Task: estimate the r2SCAN+rVV10 result for CuS2(100) on CaSe(100) (remark: this method failed a lab check: work of separation).
Answer: work of separation W_sep 0.675 J m-2

Task: estimate the r2SCAN+rVV10 result for Ag(110) on LaInO3(100) (remark: this method failed a lab check: work of separation).
Answer: work of separation W_sep 1.11 J m-2

Task: estimate the r2SCAN+rVV10 result for MgBr2(0001) on SmSI(0001).
Answer: work of separation W_sep 0.147 J m-2, minimum interfacial distance 3.77 Å and interfacial dipole -0.00786 eV

Task: estimate the r2SCAN+rVV10 result for Rh(111) on WSi2(001).
Answer: work of separation W_sep 5.18 J m-2, minimum interfacial distance 2.27 Å and contact potential difference Φ(Rh) − Φ(WSi2) 0.610 eV

Task: estimate the r2SCAN+rVV10 result for ScNbO4(110) on Lu2O3(110).
Answer: work of separation W_sep 2.74 J m-2, minimum interfacial distance 1.98 Å and interfacial dipole 1.69 eV

Q: What does r2SCAN+rVV10 give for F-43m AlSb(110) on P-4m2 InGaSb2(112) [zincblende (110)]?
A: The work of separation W_sep is 1.35 J m-2, the minimum interfacial distance is 2.66 Å and the interfacial dipole is 0.0719 eV.

Task: estimate the r2SCAN+rVV10 result for Ag(110) on BaSnO3(110), coincidence cell 2 (remark: this method failed a lab check: work of separation).
Answer: work of separation W_sep 1.21 J m-2

Q: What does r2SCAN+rVV10 give for TiIr3(100) on Zn2SnO4(001) [spinel (100)] (remark: this method failed a lab check: work of separation)?
A: The work of separation W_sep is 2.54 J m-2.

Q: What does r2SCAN+rVV10 give for Pd7Se4(010) on CaS(100) (remark: this method failed a lab check: work of separation)?
A: The work of separation W_sep is 0.942 J m-2.

Task: estimate the r2SCAN+rVV10 result for ZnTe(100) on cubic GeTe(100), coincidence cell 2.
Answer: work of separation W_sep 0.568 J m-2, minimum interfacial distance 2.92 Å and interfacial dipole 0.276 eV

Task: estimate the r2SCAN+rVV10 result for Rb2Se(110) on CsPbCl3(110).
Answer: work of separation W_sep 0.691 J m-2, minimum interfacial distance 2.76 Å and interfacial dipole -1.18 eV

Q: What does r2SCAN+rVV10 give for CaCl2(010) on Cu2ZnGeSe4(101)?
A: The work of separation W_sep is 0.511 J m-2, the minimum interfacial distance is 2.28 Å and the interfacial dipole is 0.0250 eV.

Q: What does r2SCAN+rVV10 give for I41/amd TiO2(101) on P-3m1 SnS2(0001)?
A: The work of separation W_sep is 0.254 J m-2, the minimum interfacial distance is 2.92 Å and the interfacial dipole is 0.0434 eV.

Q: What does r2SCAN+rVV10 give for F-43m InSb(100) on P213 OsSi(100), fit 2?
A: The work of separation W_sep is 2.33 J m-2, the minimum interfacial distance is 2.65 Å and the interfacial dipole is -1.05 eV.

Q: What does r2SCAN+rVV10 give for SrO(100) on HfO2(001) [Pbca], coincidence cell 2?
A: The work of separation W_sep is 1.48 J m-2, the minimum interfacial distance is 2.14 Å and the interfacial dipole is -3.44 eV.

Task: estimate the r2SCAN+rVV10 result for an Ag(001) coating on lithium niobate-type LiTaO3(10−10) (remark: this method failed a lab check: a work of adhesion's change between two substrates).
Answer: work of separation W_sep 0.670 J m-2, work of adhesion (capped at twice the metal surface energy) 0.668 J m-2 and angle of contact 119 degrees